Crystal	Space group	Theory	Result
ScNbRu2	Pmma, no. 51	DFT-r2SCAN	L* (CIELAB colour) 80; a* 0.00; color parameter b* 1; chroma C* 1
CsRbSiSeS2	C2/m	r2SCAN+rVV10	CBM effective mass 1.20 mₑ
CaNi2Si	R-3m, no. 166	DFT-r2SCAN	wavelength of the dip in R(λ) 520 nm; reflectance at the dip minimum 40 %
Ag3Se2	C2/m	DFT-r2SCAN	N_4d(E_F) of Ag in states/(eV·Ag atom) 0.23; N_4p(E_F) of Se in states/(eV·Se atom) 1.10
CaMnAgP	P4/nmm, no. 129	DFT-r2SCAN	principal EFG component V_zz at the Ca site -1.54 ×10²¹ V/m²; asymmetry parameter η of the Ca EFG tensor 0.00; absolute value of eQV_zz/h at the calcium nucleus 1.52 MHz; highest nuclear quadrupole resonance frequency of calcium 0.326 MHz; principal EFG component V_zz at the Mn site 1.40 ×10²¹ V/m²; asymmetry parameter η of the Mn EFG tensor 0.00
Mg3In2S6	R3, no. 146	DFT-HSE06	computed band gap 2.69 eV
LaRhTe	P63/mmc	DFT-r2SCAN	optical reflectivity R at 450 nm 45 %; optical reflectivity R at 550 nm 49 %; optical reflectivity R at 633 nm 44 %; optical reflectivity R at 650 nm 43 %
Sr2ZnTaO6	P21/c, no. 14	DFT-r2SCAN	volume 12.6 Å^3/atom